Calculations on CsH (space group P63/mmc) with r2SCAN+D4 yield a lowest zone-center optical phonon frequency (negative if imaginary) of 45.33 1/cm, a one-third of the trace of the high-frequency dielectric tensor of 3.001, a long-wavelength index of refraction (isotropic average) of 1.732 and a birefringence (n$_e$ − n$_o$) of 0.030. In experiments on CsH (Fm-3m), the refractive index is 1.28 (at 589 nm).
With r2SCAN, we obtain for ordered ZnGa$_{0.5}$Al$_{1.5}$O$_4$ (space group R$\bar{3}$m) (+2.4% biaxial strain in the (0001) plane) a calculated VBM–CBM gap of 3.95 eV.
With PBEsol, we obtain for Ca$_3$MgSe$_4$ (space group Imm2) an electron band mass of 0.27 m_e.
With PBEsol, we obtain for VW$_2$B$_2$ (space group P4/mbm) a bulk resistivity at room temperature of 19.8 μΩ cm.
With PBEsol, we obtain for ordered Hg$_{0.5}$Cd$_{0.5}$Se (space group Cm) (at 4 GPa) a volume per atom of 26.7 Å³ per atom.
With HSE06, we obtain for Ag$_2$HgSiO$_4$ (space group Pmn2$_1$) a calculated VBM–CBM gap of 1.34 eV.
Calculations on Sr2Mg2Zn2Si3Ge (space group C2) (on the lattice of Sr2Mg2Au2Si3Ge) with r2SCAN (remark: without LO-TO splitting) yield a highest-frequency Γ mode without LO–TO splitting of 370 1/cm.
Calculations on Rb$_3$GaF$_6$ (space group P$\bar{1}$) with r2SCAN yield a compression modulus of 39 GPa.
Calculations on Ti$_3$TaIn$_2$ (space group P$\bar{3}$m1) with r2SCAN yield a phonon contribution to the basal-plane electrical resistivity at 300 K of 47.03 μΩ cm, a phonon-limited electrical resistivity ρ$_c$ at 300 K of 56.14 μΩ cm, an electron-phonon coupling strength λ of 0.312 and a 300 K electron mean free path of 3.972 nm.
Calculations on ZrTa (space group P4/nmm) (on the lattice of ZrMo) with r2SCAN yield a basal-plane ρλ of 5.521 10⁻¹⁶ Ω m² and a ρλ along the c-axis of 10.53 10⁻¹⁶ Ω m².
With HSE06, we obtain for AlB2-type ZrB$_2$ (-1.6% uniaxial strain along [1-100]) (remark: without LO-TO splitting) a highest-frequency Γ mode without LO–TO splitting of 852 1/cm.
With N12, we obtain for Au (space group Fm-3m) (+3% biaxial strain in the (111) plane) (remark: doubtful) a strain energy per atom of 11.40 meV/atom.
Calculations on Ge$_2$Si$_3$C$_2$ (space group R3m) (at 2 GPa) with PBEsol yield a density of states N(E) averaged over approximately E$_F$ ± 0.4 eV of 0.181 states/eV per atom.
With RPA@r2SCAN, we obtain for Li4PoTe (space group P4/mmm) an energy of mixing ΔE$_{mix}$ (reference states: Li$_2$Po and Li$_2$Te, both in space group Fm$\bar{3}$m) of 3.123 meV/atom.
With vdW-DF3-opt2, we obtain for CsNO$_2$ (space group Imm2) (remark: doubtful) an electron band mass of 3.60 m_e.
Calculations on Sc$_2$S$_3$ (space group C2/m) with WC yield a calculated VBM–CBM gap of 0.90 eV. Experiment gives Sc2S3 (Fddd) a band gap of 2.8 eV.
With PBEsol, we obtain for Ag$_2$HgSnS$_2$Se$_2$ (space group Fmm2) a volume per atom of 25.6 Å³ per atom.
With PBEsol, we obtain for CsLiTe (space group P4/nmm) a lowest zone-center optical phonon frequency (negative if imaginary) of 48.43 1/cm, a one-third of the trace of the high-frequency dielectric tensor of 4.861, a long-wavelength index of refraction (isotropic average) of 2.205 and a birefringence (n$_e$ − n$_o$) of -0.112.
With LDA, we obtain for MgSc2B6 (space group P6/mmm) a density of states N(E) averaged over approximately E$_F$ ± 0.2 eV of 0.237 states/eV per atom.
With HISS, we obtain for BaIn$_2$PbO$_6$ (space group R$\bar{3}$) (remark: doubtful) a hole effective mass m$_h$* harmonically averaged over directions of 1.779 m_e.
Calculations on Hf3As4 (space group I-43d) with PET-OMat-S (machine-learned potential) (remark: without LO-TO splitting) yield a highest-frequency Γ mode without LO–TO splitting of 197 1/cm.
Calculations on AuPS$_2$ (space group Cm) with OFR2 yield a hole effective mass m$_h$* harmonically averaged over directions of 0.850 m_e.
With HSE06, we obtain for ScPd$_2$Cu (space group I4/mmm) a lowest zone-center optical phonon frequency (negative if imaginary) of 121.7 1/cm.
Calculations on BaCuAuF6 (space group C2) with r2SCAN (remark: doubtful) yield a lattice parameter a of 7.719 Å, a unit-cell edge length b of 5.702 Å and a conventional unit cell angle β of 119.8 °.
With rMS-RPBEl, we obtain for SrNiRuGe$_2$ (space group I$\bar{4}$m2) (-3% biaxial strain in the (001) plane) a volume per atom of 18.4 Å³ per atom.
With PET-MAD-S 1.6 (machine-learned potential), we obtain for TiTaWAl (space group Pmmm) (remark: without LO-TO splitting) a highest-frequency Γ mode without LO–TO splitting of 355 1/cm.
Calculations on Ta$_2$NbWGe$_2$Si$_6$ (space group I4mm) with LDA (remark: doubtful: it includes the strain energy of another functional's geometry) yield a formation energy per atom of -0.41 eV atom⁻¹.
Calculations on MgGeAs$_2$ (space group I$\bar{4}$2d) with r2SCAN yield a formation energy per atom of -0.37 eV atom⁻¹.
With r2SCAN, we obtain for AgLaZnIn$_2$ (space group I4mm) a phonon contribution to the basal-plane electrical resistivity at 300 K of 19.00 μΩ cm, a phonon-limited electrical resistivity ρ$_c$ at 300 K of 31.42 μΩ cm, an electron-phonon coupling strength λ of 0.466 and a 300 K electron mean free path of 7.074 nm.
Calculations on Y$_2$ZrZn (space group P4mm) with MACE-MPA-0 (machine-learned potential) yield a single-crystal elastic constant C44 of 36.59 GPa, a Poisson's ratio (Voigt–Reuss–Hill average) of 0.269, a longitudinal wave velocity of the polycrystalline aggregate of 4.028 km s⁻¹, a transverse elastic wave velocity in the polycrystal of 2.263 km s⁻¹ and a Θ$_D$ (elastic) of 255.3 K.
With MS2, we obtain for NaSbSSe (space group R3m) (remark: doubtful: it includes the strain energy of another functional's geometry) a formation energy per atom of -0.65 eV atom⁻¹.
With mBJ, we obtain for YScSb$_2$O$_8$ (space group I$\bar{4}$m2) (remark: doubtful) a hole effective mass m$_h$* harmonically averaged over directions of 2.109 m_e.